DFT results

ZrScCuSe4 in Imma by HSE06 with spin–orbit coupling → S_undoped(300 K) -122 μV/K, S_undoped(600 K) -46 μV/K, S_undoped(900 K) -20 μV/K
Cs2PSe5 in P-1 by r2SCAN with spin–orbit coupling → intrinsic charge-carrier density (n_i, 900 K) 1.1e+16 per cm³
PuOBr in P4/nmm by r2SCAN → net spin moment 0.00 Bohr magnetons per atom
AlGaZnO4 in Imma, electron carriers by r2SCAN with spin–orbit coupling → (PF/τ)_max (300 K) 2.3 ×10¹⁰ W/(m K² s), (PF/τ)_max (600 K) 6.4 ×10¹⁰ W/(m K² s), (PF/τ)_max (900 K) 12 ×10¹⁰ W/(m K² s)
TiMg3BaN4 in Cm, electron carriers by HSE06 with spin–orbit coupling → Seebeck coefficient S at T = 600 K and doping concentration 1e+18 cm⁻³ -721 μV/K, Seebeck coefficient S at T = 600 K and doping concentration 1e+19 cm⁻³ -523 μV/K, Seebeck coefficient S at T = 600 K and doping concentration 1e+20 cm⁻³ -328 μV/K, Seebeck coefficient S at T = 600 K and doping concentration 1e+21 cm⁻³ -150 μV/K
orthorhombic calcium bromide, p-type conduction by r2SCAN with spin–orbit coupling → (PF/τ)_max (300 K) 6.9 ×10¹⁰ W/(m K² s), (PF/τ)_max (600 K) 20 ×10¹⁰ W/(m K² s), (PF/τ)_max (900 K) 27 ×10¹⁰ W/(m K² s)
C40 titanium disilicide, for T = 600 K by r2SCAN → phonon frequency below which 50% of the heat is carried for a grain size of 100 nm 160 cm⁻¹, phonon frequency below which 90% of the heat is carried for a grain size of 100 nm 286 cm⁻¹
Hf2Se3S3 in Pm by r2SCAN+rVV10 → V/N 22.4 A^3/atom